Computed values

ZrVS2Se2 (P2/m)
functional: TASK
electronic DOS in a window of about ±0.2 eV centered on the Fermi energy: 0.363 states/eV per atom
DOS spin polarization near EF: 82.38 %
largest atomic spin magnetic moment: 1.556 μB

Rb, (001) thin film, approximately 11 Å thick
functional: r²SCAN
remark: doubtful
electronic DOS in a window of about ±0.2 eV centered on the Fermi energy: 1.110 states/eV per atom

Ba2AuSe (Cmcm)
functional: r²SCAN
electronic DOS in a window of about ±0.2 eV centered on the Fermi energy: 0.613 states/eV per atom

Mo2Si3Ge (Amm2)
functional: GGA-PBEsol
electronic DOS in a window of about ±0.2 eV centered on the Fermi energy: 0.099 states/eV per atom

CoCu5Sn6 (R-3), (11-20)-oriented surface, 3.5 Å thick layer
functional: GGA-PBEsol
remark: doubtful
electronic DOS in a window of about ±0.2 eV centered on the Fermi energy: 0.472 states/eV per atom

MgVGe (P4/nmm), (1 0 0)-oriented surface, 5.7 Å thick layer
functional: TASK
remark: doubtful
electronic DOS in a window of about ±0.2 eV centered on the Fermi energy: 0.434 states/eV per atom
DOS spin polarization near EF: 2.82 %
largest atomic spin magnetic moment: 2.215 μB

BaSrCuGe (R3m)
functional: EV93
electronic DOS in a window of about ±0.2 eV centered on the Fermi energy: 0.714 states/eV per atom
mean magnitude of the group velocity on the Fermi surface: 2.972 10⁵ m/s

Pt3Cu (R-3m)
functional: optPBE-vdW
electronic DOS in a window of about ±0.2 eV centered on the Fermi energy: 1.216 states/eV per atom
mean magnitude of the group velocity on the Fermi surface: 3.995 10⁵ m/s

Fe2Pd8Ag (C2/m), (1 0 0)-oriented surface, 13.2 Å thick layer
functional: HSE
electronic DOS in a window of about ±0.2 eV centered on the Fermi energy: 0.326 states/eV per atom
DOS spin polarization near EF: -37.32 %

La2Pd3Zn6 (P-62m), (10-10) surface, 19.8 Å film
functional: r²SCAN
electronic DOS in a window of about ±0.2 eV centered on the Fermi energy: 0.480 states/eV per atom

MgRh3In2 (P-3m1), (10-10)-oriented surface, 7.7 Å thick layer
functional: r²SCAN
electronic DOS in a window of about ±0.2 eV centered on the Fermi energy: 0.419 states/eV per atom

SrIrBN (P4/nmm), (1 0 0)-oriented surface, 5.6 Å thick layer
functional: GGA-PBEsol
electronic DOS in a window of about ±0.2 eV centered on the Fermi energy: 0.361 states/eV per atom

Nb4VIr5 (P4/mmm), (1 1 0)-oriented surface, 8.0 Å thick layer
functional: HISS
electronic DOS in a window of about ±0.2 eV centered on the Fermi energy: 0.751 states/eV per atom

Sr2Sn2Bi (Cmmm), (1 1 0)-oriented surface, 4.4 Å thick layer
functional: HISS
electronic DOS in a window of about ±0.2 eV centered on the Fermi energy: 0.963 states/eV per atom

Ba2Pt3, (110) thin film, approximately 7 Å thick, with Pd on the outermost Pt sites
functional: GGA-PBEsol
electronic DOS in a window of about ±0.2 eV centered on the Fermi energy: 0.465 states/eV per atom

V2O3 (C2/m)
functional: HSE
electronic DOS in a window of about ±0.2 eV centered on the Fermi energy: 0.196 states/eV per atom